{"compound": "amorphous phase of InGaZnO4 (3 K/ps quench)", "system": "O atom (bonded to 2 In, 1 Ga and 1 Zn at 2.01 to 2.26 Å), quenched sample no. 3, free of defects", "method": "HSE06 on r2SCAN geometries", "remark": "such values missed their lab check; a learned potential made the glass", "¹⁷O quadrupolar coupling constant C_Q [MHz]": -2.33}
{"compound": "a-In–Ga–Zn–O with cation ratio In:Ga:Zn = 4:2:3", "system": "O atom (of a hydroxyl; neighbours Ga at 1.93 Å (which has 4 O), In at 2.28 Å (6 O); H at 1.010 Å; 1.01 Å from the defect) at interstitial H (charge +1; as a hydroxyl; nearest metals Ga at 2.4 Å, In at 2.7 Å, Ga at 2.8 Å, In at 2.8 Å and In at 2.8 Å)", "method": "LAK on r2SCAN geometries", "remark": "such values missed their lab check; a learned potential made the glass; the sign means little, as η is near 1", "¹⁷O quadrupolar coupling constant C_Q [MHz]": -4.28, "EFG tensor asymmetry": 0.85}
{"compound": "amorphous In-Zn oxide (In:Zn = 1:3)", "system": "O atom (bonded to 3 In and 1 Zn at 1.98 to 2.31 Å), defect-free, quenched sample 2", "method": "HSE06 on r2SCAN geometries", "remark": "such values missed their lab check; a learned potential made the glass; the sign means little, as η is near 1", "¹⁷O quadrupolar coupling constant C_Q [MHz]": 1.62}
{"compound": "a-In–Ga–Zn–O with cation ratio In:Ga:Zn = 2:2:1", "system": "O atom (bonded to 1 In and 2 Ga at 1.85 to 2.11 Å) (the lower in coupling of 2 such), quenched sample no. 5, free of defects", "method": "LAK on r2SCAN geometries", "remark": "such values missed their lab check; a learned potential made the glass", "¹⁷O quadrupolar coupling constant C_Q [MHz]": 4.23}
{"compound": "a-In–Ga–Zn–O with cation ratio In:Ga:Zn = 1:1:2", "system": "O atom (bonded to 1 In, 1 Ga and 2 Zn; 2.96 Å from the defect) at interstitial H (charge +1; as a hydroxyl; nearest metals In at 2.5 Å, Zn at 2.5 Å, In at 2.7 Å, In at 2.7 Å and Zn at 2.7 Å)", "method": "DFT (r2SCAN)", "remark": "such values missed their lab check; a learned potential made the glass", "¹⁷O quadrupolar coupling constant C_Q [MHz]": -2.28, "EFG tensor asymmetry": 0.45}
{"compound": "am-Ga2O3", "system": "O atom (bonded to 3 Ga at 1.88 to 1.99 Å), quenched sample no. 1, free of defects", "method": "LAK on r2SCAN geometries", "remark": "such values missed their lab check; a learned potential made the glass", "¹⁷O quadrupolar coupling constant C_Q [MHz]": -3.08}
{"compound": "a-In–Ga–Zn–O with cation ratio In:Ga:Zn = 1:3:2", "system": "O atom (bonded to 1 In, 1 Ga and 1 Zn at 1.81 to 2.10 Å), quenched sample no. 5, free of defects", "method": "LAK on r2SCAN geometries", "remark": "such values missed their lab check; a learned potential made the glass", "¹⁷O quadrupolar coupling constant C_Q [MHz]": 4.06}
{"compound": "a-In–Ga–Zn–O with cation ratio In:Ga:Zn = 2:1:1", "system": "O atom (bonded to 1 In and 2 Ga at 1.82 to 2.20 Å), quenched sample no. 4, free of defects", "method": "r2SCAN with semicore states", "remark": "such values missed their lab check; a learned potential made the glass; the sign means little, as η is near 1", "¹⁷O quadrupolar coupling constant C_Q [MHz]": 4.63}
{"compound": "amorphous In-Ga-Zn oxide (In:Ga:Zn = 2:1:2)", "system": "O atom (bonded to 2 In, 1 Ga and 1 Zn at 1.88 to 2.35 Å), defect-free, quenched sample 2", "method": "HSE06 on r2SCAN geometries", "remark": "such values missed their lab check; a learned potential made the glass", "¹⁷O quadrupolar coupling constant C_Q [MHz]": -4.17}
{"compound": "amorphous In-Ga-Zn oxide (In:Ga:Zn = 5:1:3)", "system": "O atom (bonded to 2 In and 3 Zn at 1.96 to 2.37 Å), defect-free, quenched sample 2", "method": "DFT (r2SCAN)", "remark": "such values missed their lab check; a learned potential made the glass", "¹⁷O quadrupolar coupling constant C_Q [MHz]": 1.33, "EFG tensor asymmetry": 0.82}
{"compound": "a-In–Ga–Zn–O with cation ratio In:Ga:Zn = 1:1:4", "system": "O atom (bonded to 1 In and 3 Zn; 3.45 Å from the defect) at interstitial H (charge -1; as a hydroxyl; nearest metals In at 2.5 Å, Zn at 2.7 Å, Zn at 2.7 Å, Zn at 2.7 Å and Zn at 2.7 Å)", "method": "HSE06 on r2SCAN geometries", "remark": "such values missed their lab check; a learned potential made the glass; metals trap two of the electrons, and in HSE06 such forms are almost never as stable as charge +1; includes a lasting rearrangement of the glass", "¹⁷O quadrupolar coupling constant C_Q [MHz]": -2.75}
{"compound": "a-In–Ga–Zn–O with cation ratio In:Ga:Zn = 10:1:1", "system": "O atom (bonded to 3 In; 3.31 Å from the defect) at an O vacancy holding two H (charge +2; as one H on metal and a hydroxyl; the missing O was bonded to 3 In; nearest metals In at 1.8 Å, In at 2.3 Å, In at 2.3 Å, In at 3.2 Å and In at 3.6 Å)", "method": "LAK on r2SCAN geometries", "remark": "such values missed their lab check; a learned potential made the glass", "¹⁷O quadrupolar coupling constant C_Q [MHz]": 4.27}
{"compound": "a-In–Ga–Zn–O with cation ratio In:Ga:Zn = 1:2:1", "system": "O atom (bonded to 1 In and 2 Ga; 3.98 Å from the defect) at an O vacancy holding one H (charge -1; as H on metal; the missing O was bonded to 1 In, 2 Ga and 1 Zn; nearest metals Ga at 1.6 Å, In at 1.8 Å, Ga at 2.1 Å, Zn at 2.6 Å and Zn at 3.6 Å)", "method": "LAK on r2SCAN geometries", "remark": "such values missed their lab check; a learned potential made the glass; metals trap two of the electrons, and in HSE06 such forms are almost never as stable as charge +1", "¹⁷O quadrupolar coupling constant C_Q [MHz]": 5.08}
{"compound": "In-Ga-O in the amorphous phase (In:Ga at. ratio 1:1)", "system": "O atom (of a hydroxyl; neighbours In at 2.13 Å (which has 6 O), In at 2.13 Å (5 O); H at 0.982 Å; 0.98 Å from the defect) at interstitial H (charge +1; as a hydroxyl; nearest metals Ga at 2.4 Å, In at 2.7 Å, In at 2.8 Å, Ga at 3.1 Å and Ga at 3.3 Å)", "method": "DFT (r2SCAN)", "remark": "such values missed their lab check; a learned potential made the glass", "¹⁷O quadrupolar coupling constant C_Q [MHz]": 6.82, "EFG tensor asymmetry": 0.71}
{"compound": "am-In2O3", "system": "O atom (bonded to 4 In; 3.36 Å from the defect) at interstitial H (charge -1; as a hydroxyl; nearest metals In at 2.2 Å, In at 2.4 Å, In at 2.5 Å, In at 3.0 Å and In at 3.4 Å)", "method": "DFT (r2SCAN)", "remark": "such values missed their lab check; a learned potential made the glass; it may ionize in a larger cell; metals trap two of the electrons, and in HSE06 such forms are almost never as stable as charge +1", "¹⁷O quadrupolar coupling constant C_Q [MHz]": -2.39, "EFG tensor asymmetry": 0.17}